With r2SCAN meta-GGA, we obtain for a (101) slab of ScBaAs (P4/nmm) (11.9 Å thin film) a work function Φ of 2.3 eV.

Calculations on a (11-20) slab of InAgAu2Co (P3m1) (4.3 Å thin film) with HSE06 hybrid DFT (remark: doubtful: the cells may differ in a second way, such as a distortion that only some of them made, so their differences needn't come from the stated change) yield a work function Φ of 4.1 eV.

Calculations on a (100) slab of Pt3CaP (I4mm) (4.0 Å thin film) with DFT (PBEsol) yield a work function Φ of 3.9 eV.

With DFT-LDA, we obtain for a (10-10) slab of Sn2CuAu (P-3m1) (3.7 Å thin film) a work function Φ of 4.5 eV.

With r2SCAN meta-GGA, we obtain for a (010) slab of AgCo3Nb2 (Ama2) (8.3 Å thin film) a work function Φ of 4.0 eV.

With DFT (PBEsol), we obtain for a (11-20)-cut slab of CoCuS2 (thickness ≈ 12 Å, indices referred to the ordered cell, Cd substituted for the outermost Co) a work function Φ of 4.9 eV.

Calculations on a (100) slab of Fe2LuSi2 (I4/mmm) (7.7 Å thin film) with HSE06 hybrid DFT (remark: doubtful) yield a work function Φ of 4.3 eV.

Calculations on a (010) slab of Ag2Au4Pd5 (P-1) (14.5 Å thin film) with HSE06 hybrid DFT yield a work function Φ of 5.0 eV.

With HSE06 hybrid DFT, we obtain for a (110) slab of AlIr3V2 (P4/mmm) (3.9 Å thin film) a work function Φ of 4.9 eV.

Calculations on a (100) slab of V7Ge (I4/mmm) (10.5 Å thin film) with r2SCAN+SOC yield a work function Φ of 4.6 eV.

Calculations on the (100) surface of NbFeNi2 (I4/mmm) (7.2 Å film) with HSEsol (remark: doubtful) yield a work function Φ of 4.3 eV.

With DFT-LDA, we obtain for a (001) slab of AlLaGe2 (Cmcm) (11.8 Å thin film) a work function Φ of 3.7 eV.